First-principles data

formula; space group; case; theory; remark; result
ruthenium (Ru); Fm-3m; (110)[1-10] shear loading, all other σ_ij = 0; r2SCAN; "not checked against measurements; approximate; only a few wavevectors were tested"; "critical true stress σ_c (phonon instability occurs first) 15.3 GPa; γ_eng at first instability 11.1 %"
niobium carbide (NbC); Fm-3m; under uniaxial tension along [111], all other stress components relaxed; r2SCAN; "not checked against measurements; approximate; only a few wavevectors were tested"; "critical true stress σ_c (phonon instability occurs first) 45.9 GPa; critical engineering tensile strain ε_c for the first lattice instability 11.2 %"
trinickel silicide (Ni3Si); Pm-3m; L1_2 phase, under uniaxial tensile stress along [111]; r2SCAN; "not checked against measurements; approximate; only a few wavevectors were tested"; "critical true stress σ_c (phonon instability occurs first) 22.3 GPa; critical engineering tensile strain ε_c for the first lattice instability 7.8 %"
barium fluoride (BaF2); Fm-3m; CaF2-type, under uniaxial tensile stress along [100]; r2SCAN; "not checked against measurements; approximate; only a few wavevectors were tested"; "critical true stress σ_c (phonon instability occurs first) 12.8 GPa; critical engineering tensile strain ε_c for the first lattice instability 17.3 %"